Relaxed structures from a DFT study of these cases:
- C on Ga's site with added H near the interface of Si3N4 on the polar faces of GaN
- C on Ga's site near the interface of Si3N4 on the polar faces of GaN

They can include metastable forms and reference structures, such as a clean host or a free molecule. Learned potentials proposed many of the starting structures, and made any amorphous part.

A periodic cell (CGa74H22N146Si50, charge +1, net moment 1 μB), relaxed in HSE06:
293
Lattice="11.4786 0 0 -0.4415 11.4701 0 -0.2932 -0.2245 23.9293" pbc="T T T"
H 7.331 10.234 0.058
N 10.172 1.21 0.465
N 0.049 6.609 0.54
N 9.191 4.393 0.695
N 7.008 1.95 0.832
N 3.855 2.691 0.843
N 0.784 3.542 0.831
N 6.163 4.969 0.778
N 10.55 9.614 0.823
N 4.315 11.073 0.78
N 1.695 0.396 0.9
N 3.091 5.753 0.877
N 5.3 8.071 0.932
N 2.18 8.848 0.855
N 8.328 7.348 0.957
N 7.444 10.378 1.05
Ga 8.755 2.482 1.252
Ga 1.814 7.008 1.338
Ga 6.542 0.249 1.438
Ga 0.416 1.66 1.361
Ga 5.706 3.162 1.412
Ga 10.969 4.843 1.395
Ga 4.783 6.247 1.416
Ga 10.161 7.811 1.352
Ga 0.842 10.153 1.437
Ga 9.254 10.952 1.359
Ga 3.389 0.883 1.46
Ga 2.602 4.063 1.458
Ga 7.871 5.558 1.486
Ga 3.936 9.325 1.5
Ga 7.03 8.594 1.617
N 0.363 1.707 3.344
N 8.812 2.486 3.281
N 10.993 4.781 3.314
N 1.744 7.065 3.327
N 10.159 7.793 3.332
N 6.538 0.183 3.403
N 3.473 0.926 3.421
N 5.672 3.262 3.381
N 2.59 3.978 3.404
N 7.921 5.574 3.434
N 4.853 6.305 3.39
N 3.925 9.348 3.425
N 0.785 10.076 3.434
N 9.24 10.892 3.362
N 7.049 8.587 3.534
Ga 1.678 0.415 3.998
Ga 10.103 1.215 4.002
Ga 7.022 1.986 3.951
Ga 3.919 2.714 4.028
Ga 0.829 3.467 3.985
Ga 9.239 4.25 3.978
Ga 6.14 5.03 4.033
Ga 3.067 5.777 3.963
Ga 0.019 6.531 3.951
Ga 2.138 8.83 4.023
Ga 10.508 9.558 4.042
Ga 7.452 10.429 4.031
Ga 8.439 7.354 4.088
Ga 5.247 8.067 4.068
Ga 4.35 11.144 4.06
N 7.008 1.998 5.928
N 0.848 3.433 5.944
N 9.244 4.278 5.933
N 3.092 5.763 5.934
N 0.12 6.391 5.874
N 1.639 0.358 5.979
N 10.091 1.199 5.967
N 3.921 2.716 5.981
N 6.202 5.078 5.977
N 5.243 8.094 6.002
N 2.122 8.838 5.972
N 7.415 10.451 5.978
N 4.327 11.15 6.003
N 8.58 7.558 6.133
N 10.334 9.395 6.125
H 10.894 7.073 6.207
Ga 6.523 0.24 6.612
Ga 3.418 0.935 6.622
Ga 0.382 1.681 6.635
Ga 8.757 2.491 6.587
Ga 5.693 3.263 6.591
Ga 2.601 3.995 6.592
Ga 11.023 4.687 6.577
Ga 7.978 5.593 6.6
Ga 4.825 6.294 6.609
Ga 1.803 7.037 6.577
Ga 6.977 8.692 6.613
Ga 3.887 9.368 6.617
Ga 0.762 10.043 6.66
Ga 9.149 10.928 6.65
C 9.756 8.201 6.769
N 9.976 7.995 8.21
N 8.739 2.514 8.534
N 5.653 3.254 8.538
N 2.566 4.022 8.547
N 10.975 4.793 8.514
N 7.871 5.586 8.509
N 4.772 6.298 8.55
N 1.701 7.094 8.506
N 6.946 8.665 8.537
N 6.514 0.218 8.568
N 3.417 0.967 8.574
N 0.37 1.731 8.6
N 3.862 9.366 8.552
N 0.779 10.134 8.603
N 9.165 10.945 8.588
Ga -0.096 6.628 9.008
Ga 9.192 4.31 9.127
Ga 8.281 7.388 9.08
Ga 10.065 1.257 9.208
Ga 6.972 1.998 9.196
Ga 3.884 2.753 9.214
Ga 0.829 3.52 9.239
Ga 6.11 5.027 9.163
Ga 2.996 5.797 9.198
Ga 5.195 8.092 9.155
Ga 2.114 8.859 9.226
Ga 7.399 10.429 9.217
Ga 4.291 11.15 9.188
Ga 1.684 0.444 9.287
Ga 10.496 9.722 9.256
N -0.11 6.682 10.948
N 9.182 4.353 11.039
N 8.338 7.402 10.988
N 10.044 1.26 11.138
N 6.125 4.998 11.106
N 2.979 5.816 11.136
N 5.224 8.055 11.082
N 4.258 11.101 11.118
N 6.975 1.978 11.156
N 3.88 2.767 11.165
N 0.811 3.552 11.223
N 2.128 8.846 11.17
N 7.402 10.412 11.171
N 1.691 0.436 11.255
N 10.523 9.753 11.278
Ga 10.943 4.904 11.609
Ga 6.45 0.177 11.729
Ga 8.755 2.58 11.7
Ga 7.859 5.642 11.697
Ga 4.774 6.259 11.711
Ga 10.068 7.917 11.719
Ga 6.98 8.597 11.697
Ga 0.335 1.732 11.845
Ga 5.648 3.229 11.781
Ga 1.636 7.069 11.778
Ga 3.913 9.291 11.76
Ga 3.464 0.973 11.867
Ga 2.59 4.065 11.924
Ga 9.102 11.02 11.871
Ga 0.909 10.115 12.001
H 3.688 1.114 13.443
H 0.209 1.532 13.386
N 8.94 2.96 13.543
N 10.793 5.215 13.547
N 6.097 0.029 13.559
N 8.083 5.784 13.606
N 5.004 6.097 13.6
N 9.982 7.825 13.609
N 6.971 8.274 13.579
N 1.377 7.139 13.704
N 4.044 8.682 13.735
N 2.944 4.28 13.795
N 9.021 0.006 13.932
N 5.57 3.133 13.872
N 1.544 9.817 13.947
H -0.014 4.551 13.963
H 6.539 3.388 14.087
Si 9.155 4.583 14.058
Si 8.389 7.42 14.142
H 4.248 9.61 14.132
Si 5.484 7.607 14.189
Si -0.233 6.844 14.25
Si 4.545 4.646 14.363
H 0.448 2.667 14.451
Si 2.365 8.338 14.468
H 9.317 10.983 14.486
Si 5.612 1.349 14.603
Si 6.956 11.19 14.624
Si 8.84 1.728 14.712
N 0.548 3.417 15.136
Si 0.887 10.602 15.25
N 7.265 1.383 15.292
Si 2.171 3.913 15.268
N 1.518 0.808 15.509
N 9.213 4.343 15.722
N 10.665 10.654 15.673
N 3.363 2.744 15.844
N 8.461 7.856 15.846
N 4.658 0.473 15.905
N 10.105 1.847 15.901
N 5.687 7.65 15.896
N 6.584 10.176 15.921
N -0.398 6.788 15.998
N 4.697 4.83 16.09
Si 10.615 3.472 16.158
N 2.795 8.04 16.154
Si -0.102 0.809 16.284
Si 3.019 1.182 16.279
H 9.043 5.121 16.343
N 1.944 5.256 16.399
Si 7.03 8.588 16.435
Si 9.798 7.582 16.891
Si 4.367 7.926 16.89
N 1.279 10.023 16.884
Si 5.267 10.864 16.918
Si 4.528 3.338 16.985
H 6.414 2.054 17.075
Si 0.486 5.753 17.146
Si 3.436 5.39 17.205
Si -0.372 10.198 17.292
N 4.236 9.575 17.51
N 11.063 4.215 17.604
Si 2.502 9.161 17.588
N 5.682 2.352 17.722
H 6.805 6.048 17.845
N 2.593 1.353 17.926
N 10.295 8.912 17.93
N -0.147 0.313 18
N 9.397 6.43 18.083
N 4.055 6.699 18.095
N 7.08 8.766 18.148
N 6.841 0.114 18.173
N 3.494 4 18.205
H 2.05 0.611 18.337
N 0.598 6.747 18.578
H 8.736 2.141 18.697
Si 7.929 5.988 18.796
Si 2.678 2.723 18.943
Si 7.366 10.357 18.877
Si 10.064 3.887 19.045
N 9.655 2.206 19.123
Si 5.9 1.272 19.153
N 8.358 4.424 19.338
N 2.109 8.841 19.325
Si 10.366 0.68 19.419
Si 10.565 6.51 19.37
N 8.977 10.669 19.497
Si 10.107 9.292 19.633
Si 6.503 8.118 19.713
Si 4.275 6.272 19.818
Si 1.602 7.259 19.926
N 4.983 -0.077 19.956
N 1.304 3.021 19.97
N 3.82 2.285 20.127
N 10.934 4.975 20.072
N 5.426 4.898 20.183
N 7.499 6.854 20.248
N 2.561 5.854 20.262
N 9.893 7.769 20.317
N 4.896 7.918 20.263
N 6.644 9.745 20.317
N 6.402 2.474 20.365
Si 7.114 4.041 20.436
N 2.145 0.309 20.501
Si 1.129 4.651 20.606
N -0.024 9.881 20.58
Si 1.721 10.053 20.569
Si 3.778 0.72 20.801
Si 4.902 3.356 20.763
Si 4.785 9.727 20.799
N 10.996 0.926 21.141
Si 1.138 1.59 21.051
H -0.381 10.691 21.099
N 0.695 7.351 21.543
Si 8.69 7.364 21.471
H 0.147 8.209 21.495
N 3.142 9.874 21.666
Si 7.26 10.077 21.919
N 8.375 0.262 22.165
N 7.372 4.29 22.177
N 0.777 4.813 22.318
N 8.196 8.726 22.337
N 4.534 3.616 22.427
N 9.548 6.016 22.368
N 5.533 10.128 22.404
H 7.572 0.812 22.484
N 4.08 0.919 22.478
Si 9.814 1.238 22.506
N 1.687 2.282 22.54
N 10.127 3.014 22.541
H 5.497 6.104 22.585
Si -0.164 6.219 22.632
Si 8.975 4.383 22.841
Si 5.803 4.705 22.949
Si 3.441 2.387 23.047
Si 0.391 3.333 23.037
Si 4.056 10.808 22.953
H 10.194 9.388 23.732
H 5.072 7.916 23.845
H 1.929 8.662 23.765
H 7.972 7.29 23.878

A periodic cell (CGa74H22N146Si50, charge +1, net moment 1 μB), relaxed in HSE06:
293
Lattice="11.4786 0 0 -0.4415 11.4701 0 -0.2932 -0.2245 23.9293" pbc="T T T"
H 7.23 10.228 0.039
N 10.162 1.235 0.438
N 0.028 6.629 0.542
N 9.182 4.404 0.688
N 6.993 1.955 0.823
N 3.839 2.718 0.837
N 0.76 3.572 0.836
N 6.13 4.981 0.77
N 10.546 9.646 0.77
N 4.304 11.08 0.779
N 1.693 0.442 0.856
N 3.045 5.787 0.926
N 8.306 7.353 0.936
N 5.282 8.075 0.936
N 2.172 8.847 0.852
N 7.416 10.378 1.02
Ga 8.739 2.494 1.238
Ga 0.403 1.684 1.347
Ga 10.137 7.849 1.309
Ga 9.226 10.976 1.289
Ga 6.532 0.255 1.441
Ga 3.385 0.903 1.445
Ga 5.691 3.168 1.4
Ga 10.947 4.877 1.413
Ga 4.752 6.259 1.426
Ga 1.759 7.029 1.389
Ga 0.852 10.189 1.371
Ga 2.579 4.078 1.465
Ga 7.846 5.557 1.459
Ga 3.924 9.333 1.502
Ga 7.017 8.598 1.609
N 0.356 1.746 3.332
N 8.792 2.494 3.263
N 10.952 4.839 3.35
N 10.114 7.884 3.282
N 0.836 10.134 3.347
N 9.22 10.949 3.276
N 6.541 0.171 3.403
N 3.491 0.945 3.401
N 5.657 3.254 3.368
N 2.566 3.997 3.412
N 7.88 5.55 3.396
N 4.803 6.311 3.405
N 1.643 7.082 3.407
N 3.918 9.345 3.429
N 7.045 8.578 3.53
Ga 7.009 1.978 3.945
Ga 10.546 9.684 3.917
Ga 1.696 0.463 3.97
Ga 10.094 1.241 3.98
Ga 3.903 2.732 4.022
Ga 0.799 3.511 3.985
Ga 9.199 4.242 3.975
Ga 6.094 5.021 4.01
Ga 3.002 5.803 3.98
Ga -0.125 6.618 4.016
Ga 8.426 7.311 4.019
Ga 2.118 8.863 4.022
Ga 7.476 10.422 4.008
Ga 5.243 8.068 4.071
Ga 4.349 11.147 4.056
N 1.71 0.48 5.949
N 10.1 1.232 5.948
N 6.992 1.954 5.925
N 0.804 3.515 5.943
N 9.185 4.213 5.929
N 10.584 9.81 5.876
N 3.895 2.749 5.974
N 6.087 5.025 5.954
N 2.947 5.827 5.955
N 11.092 6.622 6.019
N 8.643 7.231 6.011
N 5.291 8.069 6.008
N 2.118 8.868 5.975
N 7.49 10.388 5.964
N 4.345 11.136 6.001
H 10.36 8.893 6.234
Ga 6.56 0.177 6.607
Ga 3.461 0.967 6.624
Ga 0.387 1.724 6.626
Ga 8.741 2.444 6.591
Ga 5.663 3.217 6.593
Ga 2.567 4.021 6.606
Ga 10.93 4.675 6.62
Ga 7.847 5.437 6.587
Ga 4.751 6.291 6.605
Ga 1.643 7.117 6.614
Ga 7.074 8.618 6.601
Ga 3.914 9.348 6.618
Ga 0.855 10.196 6.638
Ga 9.22 10.952 6.634
C 9.91 7.109 6.69
N 9.955 7.308 7.987
N 8.745 2.467 8.538
N 5.655 3.205 8.538
N 10.989 4.706 8.546
N 7.823 5.492 8.499
N 4.767 6.273 8.542
N 1.687 7.084 8.526
N 7.01 8.611 8.514
N 6.555 0.163 8.563
N 3.457 0.955 8.575
N 0.394 1.705 8.595
N 2.572 4.007 8.558
N 3.887 9.335 8.55
N 0.825 10.157 8.592
N 9.225 10.91 8.577
Ga 9.184 4.262 9.138
Ga -0.066 6.543 9.074
Ga 8.301 7.295 9.057
Ga 5.229 8.063 9.139
Ga 10.089 1.229 9.214
Ga 6.983 1.954 9.197
Ga 3.894 2.736 9.225
Ga 6.086 4.979 9.17
Ga 2.996 5.788 9.201
Ga 2.119 8.86 9.235
Ga 7.466 10.387 9.211
Ga 4.322 11.123 9.184
Ga 1.724 0.445 9.299
Ga 0.843 3.477 9.259
Ga 10.57 9.737 9.395
N 9.192 4.336 11.049
N -0.089 6.649 10.989
N 8.371 7.376 10.966
N 10.062 1.253 11.145
N 6.134 4.981 11.11
N 2.992 5.81 11.139
N 5.253 8.039 11.067
N 4.284 11.085 11.116
N 6.988 1.957 11.158
N 3.896 2.762 11.173
N 0.827 3.532 11.241
N 2.141 8.843 11.181
N 7.444 10.395 11.17
N 1.729 0.439 11.268
N 10.573 9.811 11.428
Ga 10.953 4.877 11.636
Ga 6.478 0.15 11.727
Ga 8.767 2.564 11.706
Ga 7.874 5.627 11.699
Ga 4.79 6.248 11.71
Ga 10.097 7.936 11.704
Ga 7.013 8.578 11.683
Ga 3.936 9.273 11.75
Ga 5.665 3.214 11.789
Ga 1.654 7.063 11.794
Ga 3.499 0.967 11.869
Ga 0.354 1.714 11.86
Ga 2.603 4.057 11.931
Ga 9.124 11.03 11.935
Ga 0.949 10.128 12.06
H 3.747 1.117 13.448
H 0.216 1.514 13.4
N 6.114 0.02 13.559
N 8.945 2.952 13.551
N 10.802 5.201 13.566
N 8.089 5.773 13.609
N 5.016 6.091 13.6
N 9.991 7.806 13.603
N 6.987 8.263 13.568
N 1.389 7.141 13.717
N 4.063 8.671 13.732
N 2.951 4.279 13.801
N 5.578 3.129 13.874
N 9.028 0.009 13.956
H -0.01 4.537 13.988
N 1.588 9.822 13.974
H 6.547 3.383 14.095
Si 9.16 4.575 14.067
Si 8.403 7.412 14.139
H 4.268 9.602 14.121
Si 5.5 7.6 14.185
Si -0.224 6.838 14.253
Si 4.553 4.643 14.364
H 0.459 2.658 14.466
Si 2.387 8.334 14.477
H 9.327 10.986 14.507
Si 5.61 1.342 14.595
Si 6.962 11.192 14.635
Si 8.841 1.73 14.727
N 0.558 3.408 15.151
N 7.263 1.384 15.299
Si 2.18 3.913 15.274
Si 0.908 10.602 15.265
N 1.53 0.809 15.515
N 9.215 4.334 15.732
N 10.682 10.652 15.677
N 3.373 2.745 15.849
N 8.47 7.857 15.844
N 4.663 0.469 15.907
N 10.11 1.845 15.912
N 5.698 7.65 15.895
N 6.592 10.175 15.927
N -0.391 6.788 16.003
N 4.705 4.833 16.092
Si 10.621 3.469 16.169
N 2.809 8.039 16.163
Si -0.092 0.809 16.285
Si 3.029 1.184 16.285
H 9.045 5.115 16.35
N 1.951 5.257 16.403
Si 7.041 8.587 16.436
Si 9.805 7.583 16.891
Si 4.381 7.927 16.893
N 1.291 10.025 16.898
Si 5.274 10.866 16.92
Si 4.536 3.342 16.989
H 6.415 2.051 17.071
Si 0.493 5.756 17.15
Si 3.445 5.395 17.206
Si -0.361 10.199 17.298
N 4.248 9.575 17.518
N 11.069 4.221 17.611
Si 2.515 9.161 17.596
N 5.688 2.354 17.724
H 6.809 6.052 17.846
N 2.597 1.359 17.93
N 10.3 8.914 17.931
N -0.14 0.315 18.003
N 9.4 6.434 18.085
N 4.066 6.702 18.099
N 7.086 8.767 18.15
N 6.845 0.118 18.175
N 3.501 4.006 18.207
H 2.052 0.617 18.341
N 0.603 6.753 18.582
H 8.744 2.148 18.678
Si 7.932 5.994 18.797
Si 2.679 2.731 18.944
Si 7.37 10.361 18.876
N 9.655 2.212 19.12
Si 10.066 3.894 19.05
Si 5.906 1.277 19.154
N 8.36 4.431 19.343
N 2.115 8.846 19.331
Si 10.368 0.686 19.416
Si 10.568 6.517 19.37
N 8.98 10.675 19.495
Si 10.11 9.298 19.632
Si 6.504 8.124 19.715
Si 4.278 6.28 19.821
Si 1.605 7.267 19.931
N 4.984 -0.067 19.958
N 1.304 3.032 19.969
N 3.817 2.294 20.13
N 10.935 4.984 20.076
N 5.428 4.907 20.185
N 7.5 6.861 20.249
N 2.565 5.863 20.267
N 9.897 7.776 20.316
N 4.898 7.926 20.268
N 6.644 9.752 20.316
N 6.401 2.482 20.367
Si 7.112 4.05 20.437
N 2.144 0.319 20.507
Si 1.131 4.661 20.608
N -0.023 9.89 20.58
Si 1.722 10.063 20.571
Si 3.777 0.73 20.803
Si 4.9 3.365 20.76
Si 4.787 9.737 20.799
N 10.994 0.938 21.136
Si 1.135 1.603 21.051
H -0.38 10.702 21.096
N 0.697 7.365 21.548
Si 8.692 7.375 21.467
H 0.151 8.224 21.496
N 3.144 9.885 21.667
Si 7.264 10.091 21.915
N 8.373 0.277 22.152
N 7.364 4.305 22.179
N 0.779 4.831 22.321
N 8.199 8.739 22.331
N 4.521 3.632 22.421
N 9.547 6.029 22.366
N 5.535 10.142 22.404
H 7.567 0.824 22.471
N 4.074 0.933 22.482
Si 9.81 1.259 22.491
N 1.675 2.302 22.54
N 10.122 3.035 22.526
H 5.487 6.122 22.577
Si -0.165 6.234 22.632
Si 8.97 4.398 22.835
Si 5.787 4.722 22.94
Si 3.427 2.403 23.042
Si 0.38 3.355 23.038
Si 4.054 10.821 22.952
H 10.187 9.413 23.68
H 5.051 7.911 23.848
H 1.94 8.601 23.761
H 7.938 7.296 23.857

A periodic cell (CGa74H22N146Si50), relaxed in HSE06:
293
Lattice="11.4786 0 0 -0.4415 11.4701 0 -0.2932 -0.2245 23.9293" pbc="T T T"
H 7.345 10.229 0.058
N 10.175 1.207 0.465
N 0.053 6.609 0.537
N 9.19 4.391 0.69
N 7.01 1.948 0.825
N 3.857 2.691 0.845
N 0.789 3.54 0.828
N 6.166 4.967 0.78
N 10.554 9.61 0.83
N 4.317 11.072 0.781
N 1.698 0.395 0.891
N 3.097 5.75 0.856
N 5.304 8.069 0.934
N 2.185 8.85 0.85
N 8.338 7.348 0.962
N 7.448 10.376 1.05
Ga 8.756 2.482 1.264
Ga 1.822 7.006 1.342
Ga 6.547 0.248 1.445
Ga 0.421 1.659 1.37
Ga 5.71 3.159 1.42
Ga 10.971 4.841 1.4
Ga 4.782 6.245 1.426
Ga 10.171 7.808 1.385
Ga 0.847 10.152 1.445
Ga 9.26 10.947 1.373
Ga 3.388 0.881 1.468
Ga 2.605 4.069 1.467
Ga 7.876 5.559 1.494
Ga 3.939 9.322 1.507
Ga 7.036 8.59 1.625
N 0.366 1.705 3.345
N 8.812 2.483 3.283
N 10.989 4.77 3.3
N 1.756 7.068 3.307
N 10.168 7.787 3.349
N 6.539 0.183 3.404
N 3.475 0.926 3.423
N 5.675 3.261 3.384
N 2.591 3.981 3.407
N 7.924 5.572 3.434
N 4.855 6.303 3.391
N 3.931 9.348 3.427
N 0.79 10.076 3.433
N 9.243 10.892 3.365
N 7.053 8.587 3.535
Ga 1.679 0.412 4.007
Ga 10.107 1.214 4.01
Ga 7.024 1.985 3.961
Ga 3.918 2.717 4.035
Ga 0.827 3.474 4.003
Ga 9.248 4.252 3.985
Ga 6.145 5.031 4.039
Ga 3.062 5.783 3.987
Ga 0.04 6.511 4.007
Ga 2.138 8.821 4.027
Ga 7.455 10.427 4.038
Ga 8.446 7.352 4.107
Ga 5.252 8.066 4.075
Ga 10.515 9.554 4.065
Ga 4.351 11.143 4.065
N 0.243 6.273 5.829
N 7.012 1.999 5.934
N 9.255 4.272 5.936
N 3.147 5.754 5.944
N 1.646 0.343 5.983
N 10.088 1.193 5.973
N 3.929 2.711 5.984
N 0.861 3.381 5.953
N 6.222 5.074 5.98
N 5.253 8.098 6.008
N 2.129 8.826 5.973
N 7.404 10.461 5.982
N 4.326 11.147 6.007
N 8.536 7.564 6.135
N 10.324 9.445 6.125
H 10.595 7.396 6.354
Ga 6.52 0.243 6.614
Ga 3.417 0.933 6.621
Ga 0.384 1.66 6.639
Ga 8.767 2.497 6.587
Ga 5.698 3.268 6.59
Ga 2.598 3.999 6.582
Ga 11.058 4.709 6.557
Ga 8 5.606 6.592
Ga 4.85 6.294 6.615
Ga 1.783 7.003 6.558
Ga 6.99 8.694 6.618
Ga 3.884 9.359 6.616
Ga 0.756 10.027 6.65
C 9.861 8.108 6.712
Ga 9.146 10.92 6.654
N 9.978 8.002 8.258
N 8.74 2.517 8.539
N 5.655 3.257 8.541
N 2.568 4.022 8.546
N 10.98 4.79 8.517
N 7.877 5.591 8.511
N 1.706 7.092 8.508
N 6.941 8.672 8.549
N 6.511 0.223 8.573
N 3.417 0.969 8.577
N 0.37 1.725 8.608
N 4.781 6.301 8.559
N 3.862 9.368 8.555
N 0.779 10.133 8.602
N 9.159 10.953 8.599
Ga -0.109 6.643 8.98
Ga 9.201 4.315 9.118
Ga 8.288 7.398 9.075
Ga 10.065 1.259 9.207
Ga 6.974 2.002 9.193
Ga 3.883 2.756 9.207
Ga 0.827 3.524 9.227
Ga 6.119 5.032 9.158
Ga 2.994 5.801 9.187
Ga 5.195 8.096 9.155
Ga 2.11 8.852 9.215
Ga 10.489 9.711 9.239
Ga 7.396 10.434 9.216
Ga 4.289 11.151 9.184
Ga 1.683 0.438 9.283
N -0.109 6.683 10.944
N 9.182 4.354 11.039
N 8.335 7.405 10.992
N 10.045 1.263 11.143
N 6.127 5 11.107
N 2.981 5.816 11.134
N 5.223 8.057 11.087
N 4.258 11.103 11.12
N 6.976 1.978 11.159
N 3.88 2.768 11.165
N 0.812 3.552 11.223
N 2.127 8.847 11.169
N 7.401 10.414 11.175
N 1.694 0.437 11.259
N 10.522 9.754 11.278
Ga 10.945 4.908 11.595
Ga 6.45 0.178 11.726
Ga 8.756 2.583 11.696
Ga 7.862 5.645 11.691
Ga 4.774 6.26 11.705
Ga 10.069 7.916 11.711
Ga 6.98 8.598 11.695
Ga 0.337 1.736 11.841
Ga 5.649 3.232 11.773
Ga 1.633 7.068 11.767
Ga 3.909 9.292 11.753
Ga 3.466 0.975 11.862
Ga 2.589 4.067 11.916
Ga 9.105 11.018 11.857
Ga 0.905 10.114 11.99
H 3.71 1.122 13.443
H 0.212 1.538 13.385
N 8.938 2.96 13.544
N 10.793 5.216 13.543
N 6.094 0.026 13.559
N 8.082 5.785 13.606
N 5.002 6.098 13.6
N 9.981 7.826 13.608
N 6.97 8.277 13.582
N 1.377 7.138 13.703
N 4.042 8.681 13.738
N 2.943 4.279 13.794
N 9.016 0.009 13.936
N 5.568 3.135 13.872
N 1.543 9.816 13.95
H -0.014 4.553 13.953
H 6.538 3.389 14.086
Si 9.155 4.585 14.053
Si 8.389 7.421 14.138
H 4.246 9.611 14.13
Si -0.234 6.844 14.245
Si 5.482 7.607 14.186
H 0.445 2.67 14.444
Si 4.543 4.646 14.358
Si 2.363 8.338 14.464
H 9.313 10.984 14.485
Si 5.603 1.348 14.594
Si 6.952 11.192 14.623
Si 8.835 1.727 14.71
N 0.547 3.414 15.136
N 7.258 1.385 15.29
Si 2.17 3.913 15.264
Si 0.886 10.601 15.25
N 1.516 0.807 15.511
N 9.213 4.345 15.719
N 10.664 10.654 15.676
N 3.358 2.743 15.844
N 8.46 7.858 15.846
N 4.654 0.471 15.905
N 10.101 1.847 15.902
N 5.685 7.65 15.896
N 6.581 10.177 15.921
N -0.399 6.789 15.997
N 4.694 4.829 16.089
Si 10.613 3.472 16.154
N 2.793 8.039 16.155
Si -0.105 0.81 16.282
Si 3.017 1.181 16.279
H 9.047 5.126 16.338
N 1.942 5.255 16.398
Si 7.029 8.589 16.432
Si 9.797 7.582 16.889
Si 4.365 7.925 16.889
N 1.278 10.024 16.887
Si 5.265 10.865 16.916
Si 4.525 3.338 16.983
H 6.407 2.051 17.068
Si 0.484 5.753 17.142
Si 3.434 5.39 17.203
Si -0.372 10.2 17.294
N 4.234 9.574 17.51
N 11.061 4.215 17.601
Si 2.501 9.159 17.588
N 5.678 2.351 17.719
H 6.806 6.049 17.842
N 2.592 1.353 17.927
N 10.294 8.913 17.93
N -0.148 0.315 18.001
N 9.396 6.431 18.082
N 4.054 6.698 18.094
N 7.079 8.767 18.147
N 6.839 0.115 18.172
N 3.492 4 18.203
H 2.05 0.611 18.339
N 0.597 6.748 18.576
H 8.73 2.142 18.71
Si 7.928 5.988 18.793
Si 2.677 2.723 18.944
Si 7.364 10.358 18.876
Si 10.062 3.887 19.042
N 9.654 2.207 19.123
Si 5.897 1.273 19.151
N 8.356 4.424 19.334
N 2.108 8.839 19.324
Si 10.366 0.681 19.422
Si 10.565 6.51 19.369
N 8.976 10.67 19.496
Si 10.105 9.292 19.633
Si 6.502 8.119 19.713
Si 4.274 6.271 19.816
Si 1.599 7.258 19.927
N 4.98 -0.076 19.953
N 1.303 3.021 19.968
N 3.821 2.285 20.125
N 10.932 4.974 20.067
N 5.424 4.897 20.178
N 7.498 6.853 20.245
N 2.56 5.854 20.259
N 9.891 7.769 20.314
N 4.895 7.918 20.261
N 6.643 9.746 20.316
N 6.402 2.475 20.36
Si 7.113 4.042 20.436
N 2.144 0.309 20.5
Si 1.125 4.65 20.607
N -0.025 9.882 20.578
Si 1.721 10.053 20.569
Si 3.777 0.721 20.802
Si 4.902 3.357 20.764
Si 4.784 9.73 20.799
N 10.996 0.923 21.141
Si 1.138 1.589 21.052
H -0.382 10.693 21.096
N 0.693 7.348 21.539
Si 8.69 7.361 21.471
H 0.146 8.207 21.493
N 3.141 9.875 21.664
Si 7.259 10.078 21.919
N 8.375 0.261 22.167
N 7.372 4.29 22.174
N 0.774 4.813 22.315
N 8.194 8.726 22.329
N 4.536 3.614 22.427
N 9.548 6.013 22.362
N 5.531 10.13 22.4
H 7.577 0.804 22.51
N 4.08 0.919 22.477
Si 9.816 1.236 22.518
N 1.69 2.284 22.536
N 10.129 3.012 22.538
H 5.499 6.098 22.582
Si -0.164 6.219 22.641
Si 8.975 4.381 22.844
Si 0.393 3.333 23.04
Si 5.805 4.703 22.957
Si 4.056 10.809 22.958
Si 3.442 2.387 23.053
H 10.196 9.378 23.741
H 5.075 7.911 23.847
H 1.936 8.669 23.76
H 7.989 7.288 23.883
